First-principles data

Task: estimate the r²SCAN result for Mg2Pd6Pt (space group P42/mnm).
Answer: compression modulus 156 GPa

Q: What does r²SCAN give for Mg6AgAu5 (space group No. 65)?
A: The orbital-resolved DOS at EF for Ag 4d (eV⁻¹ per Ag atom) is 0.026 and the orbital-resolved DOS at EF for Au 5d (eV⁻¹ per Au atom) is 0.043.

Q: What does r²SCAN give for HfIr6Al5 (space group No. 71)?
A: The average interband ε₂ between 800 and 2500 nm is 27.

Q: What does r²SCAN give for Mg4AgGa (space group No. 12)?
A: The Vzz(Ag) is -2.76 ×10²¹ V/m², the EFG asymmetry (Ag) is 0.51, the Vzz(Ga) is 0.88 ×10²¹ V/m², the EFG asymmetry (Ga) is 0.50, the magnitude of e²qQ/h at the Ga site is 3.63 MHz and the highest ν_NQR(Ga) is 1.89 MHz.

Q: What does r2SCAN+rVV10 give for LiTl2CuSe2 (space group No. 72)?
A: The ΔHf is -0.59 eV/atom.

Task: estimate the r²SCAN result for MgZrIn2 (space group No. 65).
Answer: bare intraband plasma frequency ħω_p 4.85 eV, minimum principal-axis bare plasma energy ħω_p,min 3.78 eV, first (lowest) plasmon energy 13.06 eV, solar energy absorption of an opaque layer 40 %, daylight transmission at 10 nm thickness 18 % and width of the hyperbolic region 0.00 eV

Task: estimate the r2SCAN+rVV10 result for La4Sb2PS (space group No. 10).
Answer: DOS at the Fermi level 0.30 per eV per atom

Task: estimate the r²SCAN result for Ti4CoRh (space group No. 123).
Answer: DOS at the Fermi level 0.60 per eV per atom